DFT results

single Na atom on unsupported pristine single-layer graphene at 4% equibiaxial tensile strain, at the site where it adsorbs by r2SCAN+rVV10 (remark: the spin state depends on the k-mesh) → atomic moment of sodium by Hirshfeld analysis 0.00 μB, total magnetic moment 0.0 μB